Calculated properties

Compound; Symmetry; Case; Theory; Remark; Result; experimental value
CoNi3; I4/mmm, no. 139; -; LDA; -; "electronic DOS in a window of about ±0.2 eV centered on the Fermi energy 1.230 states/eV per atom; average Fermi velocity 2.629 10⁵ m/s; electron spin polarization in an energy window around EF -72.76 %; maximum local spin moment 1.645 μ_B; magnetocrystalline anisotropy energy (positive for an easy axis) 0.028 meV per atom; MAE per unit volume (positive for easy-axis anisotropy) 0.444 MJ/m³"; CoNi3 (Fm-3m): ordered moment 1.9 μB (for Co, neutron diffraction)
Ba3Ge2Si2; Immm, no. 71; +0.75% equibiaxial strain in (001); r²SCAN; -; "electronic DOS in a window of about ±0.2 eV centered on the Fermi energy 0.505 states/eV per atom; E_strained − E_unstrained 0.730 meV per atom; ⟨σ∥⟩ (tension positive) 0.684 GPa"; -
Ba2Pt4GeSb3; P-4m2, no. 115; biaxially strained by +2.4% in the (110) plane, cell otherwise fixed; OFR2; doubtful; electronic DOS in a window of about ±0.2 eV centered on the Fermi energy 0.596 states/eV per atom; -
BaAu5; P6/mmm, no. 191; -; r²SCAN; doubtful; electronic DOS in a window of about ±0.2 eV centered on the Fermi energy 0.396 states/eV per atom; -
ReMn2Ga; Fm-3m; -; BEEF-vdW; doubtful: the average over energy may be far from the value at the Fermi level itself, and can even change the other way; electronic DOS in a window of about ±0.2 eV centered on the Fermi energy 0.690 states/eV per atom; -
Cr3As; Pm-3n, no. 223; -; rSCAN; -; electronic DOS in a window of about ±0.2 eV centered on the Fermi energy 0.763 states/eV per atom; -
CrB3; R-3m; on the lattice of VB3; SCAN; -; electronic DOS in a window of about ±0.2 eV centered on the Fermi energy 0.354 states/eV per atom; -
CsCl-type RhIn; Pm-3m; -; r²SCAN+rVV10; -; "electronic DOS in a window of about ±0.2 eV centered on the Fermi energy 0.580 states/eV per atom; average Fermi velocity 3.908 10⁵ m/s"; -
SrIr4P3; P4/mmm; -; BLYP; -; electronic DOS in a window of about ±0.2 eV centered on the Fermi energy 0.429 states/eV per atom; -
HfPdCoGa; F-43m, no. 216; -; HSE06; -; "electronic DOS in a window of about ±0.2 eV centered on the Fermi energy 0.185 states/eV per atom; electron spin polarization in an energy window around EF 51.97 %; VRH shear modulus G 62.64 GPa; Hill-averaged Young's modulus 165.7 GPa; elastic stiffness c11 200.1 GPa; elastic stiffness c12 133.6 GPa"; -
CaLa2Zn6; P6/mmm, no. 191; uniaxially strained by +1.5% along [0001]; mBEEF; -; electronic DOS in a window of about ±0.2 eV centered on the Fermi energy 0.777 states/eV per atom; -
Mg2Ti4CN; P-3m1, no. 164; uniaxially strained by -2% along [0001]; SCAN; -; electronic DOS in a window of about ±0.2 eV centered on the Fermi energy 0.607 states/eV per atom; -
FeHgO; C2/m, no. 12; non-spin-polarized; PBEsol; -; electronic DOS in a window of about ±0.2 eV centered on the Fermi energy 0.942 states/eV per atom; -
Ti2WFe3; P4/mmm; -; LDA; -; "electronic DOS in a window of about ±0.2 eV centered on the Fermi energy 0.817 states/eV per atom; electron spin polarization in an energy window around EF 59.09 %; maximum local spin moment 0.930 μ_B"; -
Y2Ni4In3; P-3m1, no. 164; -; HSE06; -; electronic DOS in a window of about ±0.2 eV centered on the Fermi energy 0.358 states/eV per atom; -
CoN; F-43m; +1% biaxial strain in the (110) plane; rSCAN; -; "electronic DOS in a window of about ±0.2 eV centered on the Fermi energy 0.724 states/eV per atom; average Fermi velocity 4.925 10⁵ m/s"; -
Mo2RhPt; Cmmm, no. 65; +6.75% shear deformation between [100] and [010]; LAK; -; "electronic DOS in a window of about ±0.2 eV centered on the Fermi energy 0.666 states/eV per atom; average Fermi velocity 5.025 10⁵ m/s; E_strained − E_unstrained 37.62 meV per atom; σ_shear 11.56 GPa"; -
La2Pd4Al3Si; P-4m2, no. 115; +2.4% equibiaxial strain in (100); LDA; -; electronic DOS in a window of about ±0.2 eV centered on the Fermi energy 0.649 states/eV per atom; -
Sc5FeAg4; P4/mmm, no. 123; -; optB86b-vdW; -; electronic DOS in a window of about ±0.2 eV centered on the Fermi energy 0.883 states/eV per atom; -
CoAg2CuIn2; P3m1; -; optB86b-vdW; -; "electronic DOS in a window of about ±0.2 eV centered on the Fermi energy 0.711 states/eV per atom; electron spin polarization in an energy window around EF -56.05 %; maximum local spin moment 1.071 μ_B"; -
NbCoCu4; F-43m, no. 216; -; r²SCAN; doubtful: a missing or small moment may come from starting with too little spin, or none; "electronic DOS in a window of about ±0.2 eV centered on the Fermi energy 0.379 states/eV per atom; VRH shear modulus G 73.77 GPa; Hill-averaged Young's modulus 196.6 GPa; elastic stiffness c11 316.9 GPa; elastic stiffness c12 134.9 GPa; elastic stiffness c44 64.10 GPa"; -
TiPtGe2; Pmc21, no. 26; +3% [010] uniaxial strain, lateral dimensions fixed; PBEsol; -; "electronic DOS in a window of about ±0.2 eV centered on the Fermi energy 0.611 states/eV per atom; E_strained − E_unstrained 9.290 meV per atom; uniaxial stress (tension positive) 6.209 GPa"; -
Hf2Si2CGe3; Cmm2; -; PBEsol; -; electronic DOS in a window of about ±0.2 eV centered on the Fermi energy 0.388 states/eV per atom; -
Mg2Cu2Si3; C2/m; -; r²SCAN; -; electronic DOS in a window of about ±0.2 eV centered on the Fermi energy 0.261 states/eV per atom; -
NiNb2Se6; C2/m, no. 12; -; r²SCAN+rVV10; -; electronic DOS in a window of about ±0.2 eV centered on the Fermi energy 0.196 states/eV per atom; -
Ag3BiSe4; I-42m; -1.2% biaxial strain in the (001) plane; PBEsol; -; "electronic DOS in a window of about ±0.2 eV centered on the Fermi energy 0.571 states/eV per atom; E_strained − E_unstrained 0.722 meV per atom; ⟨σ∥⟩ (tension positive) -0.333 GPa"; -
Ba2ScS4; I4/mmm, no. 139; -; r²SCAN; doubtful: the average over energy may be far from the value at the Fermi level itself, and can even change the other way; electronic DOS in a window of about ±0.2 eV centered on the Fermi energy 1.068 states/eV per atom; -
LaNi2Ga; P63/mmc, no. 194; -; rev-vdW-DF2; -; electronic DOS in a window of about ±0.2 eV centered on the Fermi energy 0.774 states/eV per atom; -
HfZr2N; Cmc21, no. 36; biaxially strained by -4.5% in the (010) plane, cell otherwise fixed; LDA; -; electronic DOS in a window of about ±0.2 eV centered on the Fermi energy 0.636 states/eV per atom; -
ZrSnSe4; P2/m; -; r²SCAN+D3(BJ); -; electronic DOS in a window of about ±0.2 eV centered on the Fermi energy 0.165 states/eV per atom; -
Mn4GeTe5; R-3m; -; PBEsol; not the ground state; "electronic DOS in a window of about ±0.2 eV centered on the Fermi energy 0.582 states/eV per atom; electron spin polarization in an energy window around EF -28.59 %; VRH shear modulus G 31.29 GPa; Hill-averaged Young's modulus 75.63 GPa; elastic stiffness c11 82.35 GPa; elastic stiffness c12 17.42 GPa"; -
CoPtCu5; R3m; on the lattice of CoPtNi5; r²SCAN; -; "electronic DOS in a window of about ±0.2 eV centered on the Fermi energy 0.404 states/eV per atom; electron spin polarization in an energy window around EF -25.71 %; maximum local spin moment 1.915 μ_B"; -